DFT results

| formula | space group | method | formation energy [eV per atom] |
|---|---|---|---|
| Mg2Y3Sc | P4/mmm | rMS-RPBEl | -0.1 |
| HfAuNiCu | Pmmm | r2SCAN+rVV10 | -0.2 |